Simulation summary

NiSn2 (space group Fm-3m) was studied in hybrid DFT (HSE06), where its DOS near EF (about ±0.2 eV) equals 0.312 states/eV per atom and its mean magnitude of the group velocity on the Fermi surface equals 10.66 10⁵ m/s. HfPd2Ag (space group I4/mmm) (on the lattice of HfPd2Cu) was studied in HISS, where its DOS near EF (about ±0.2 eV) equals 0.270 states/eV per atom and its mean magnitude of the group velocity on the Fermi surface equals 7.298 10⁵ m/s. La2NiP2 (space group I4/mmm) (+3% (100) biaxial strain, out-of-plane dimension fixed) was studied in hybrid DFT (HSE06), where its DOS near EF (about ±0.2 eV) equals 0.135 states/eV per atom, its ΔE vs. the undeformed cell equals 19.84 meV/atom and its average in-plane normal stress (+ tensile, − compressive) equals 4.062 GPa. Within HISS, La2AgIn3 (space group P3m1) (under 6 GPa pressure) is found to have a DOS near EF (about ±0.2 eV) of 0.124 states/eV per atom. Within DFT (r2SCAN), Hf2CoN (space group Cmcm) (-2.4% [010] uniaxial strain, lateral dimensions fixed) is found to have a DOS near EF (about ±0.2 eV) of 0.610 states/eV per atom, a ΔE vs. the undeformed cell of 8.636 meV/atom and a uniaxial stress (tension positive) of -8.683 GPa. Ca2CuZn3 (space group R-3m) was studied in r2SCAN+SOC, where its DOS near EF (about ±0.2 eV) equals 0.500 states/eV per atom. Within AM05, Sr2NiCuP2 (space group P-6m2) is found to have a DOS near EF (about ±0.2 eV) of 0.385 states/eV per atom. TiMo2Ru (space group Immm) (on the lattice of TiV2Ru) was studied in DFT-PBEsol, where its DOS near EF (about ±0.2 eV) equals 0.609 states/eV per atom, its mean magnitude of the group velocity on the Fermi surface equals 6.085 10⁵ m/s, its isotropically averaged Drude plasma energy equals 7.084 eV and its directionally averaged resistivity–mean free path product equals 6.844 10⁻¹⁶ Ω m². Within hybrid DFT (HSE06), Mo2VC2 (space group R-3m) is found to have a DOS near EF (about ±0.2 eV) of 0.381 states/eV per atom. Within HISS, AuSn2 (space group Fm-3m) is found to have a DOS near EF (about ±0.2 eV) of 0.465 states/eV per atom. Si4GeC3 (space group P-43m) (under biaxial strain of -0.8% in the (001) plane) was studied in optB88-vdW, where its DOS near EF (about ±0.2 eV) equals 0.111 states/eV per atom, its ΔE vs. the undeformed cell equals 1.634 meV/atom and its average in-plane normal stress (+ tensile, − compressive) equals -2.512 GPa. Y3ZrO (space group Pm-3m) was studied in DFT (LDA), where its DOS near EF (about ±0.2 eV) equals 1.095 states/eV per atom.